Within B3LYP, rhombohedral Ti2Pd2GeSi in R3m is found to have an elastic stiffness constant C33 of 246.3 GPa, an elastic stiffness constant C44 of 46.53 GPa, a Poisson's ratio (Voigt–Reuss–Hill average) of 0.331, a longitudinal acoustic velocity (polycrystalline average) of 5.710 km/s, an isotropic aggregate VS of 2.871 km/s and a Debye temperature (elastic) of 369.9 K.

monoclinic Sr2Zn4AlInSi2 in C2 was studied in HSE, where its volume per atom equals 20.8 Å3/atom.

Within BLYP, tetragonal HfNbRh6 in P4/mmm is found to have a volume per atom of 15.8 Å3/atom.

ZnSc2O in R3m was studied in mBEEF (remark: doubtful: it includes the strain energy of another functional's geometry), where its formation energy per atom equals -1.57 eV atom⁻¹.

Within SevenNet-0 (machine-learned potential), trigonal Ga3AlN2Sb2 in P3m1 (remark: without LO-TO splitting) is found to have a highest-frequency Γ mode without LO–TO splitting of 573 1/cm.

trigonal V3PtS3Se5 in P3m1 was studied in vdW-DF2, where its electronic density of states near the Fermi level (within about 0.4 eV) equals 0.672 states/eV per atom, its degree of spin polarisation around EF equals 75.68 % and its maximum site-projected spin moment equals 1.231 μB.

cubic TaIrSi in F-43m was studied in GW (G0W0@HSE06), where its theoretical lowest direct band-gap energy E_dir equals 2.149 eV.

Within PET-OMAD-S (machine-learned potential), orthorhombic InAl3P2As2 in Cmm2 is found to have a volume per atom of 22.8 Å3/atom.

Within GGA-PBEsol, tetragonal BaMgGaSn2 in I-4m2 is found to have a volume per atom of 27.7 Å3/atom.

Within GFN1-xTB (tight binding), rhombohedral In4BP5 in R3m is found to have a volume per atom of 23.9 Å3/atom.

tetragonal InAl2As3 in I-4m2 was studied in GFN1-xTB (tight binding) (remark: doubtful: it relaxed to a cell whose proportions differ from the given one's by over 8%), where its volume per atom equals 23.0 Å3/atom.

tetragonal MgScIrPt in P4mm was studied in r²SCAN (remark: doubtful), where its mean Fermi velocity ⟨vF⟩ equals 4.390 10⁵ m/s.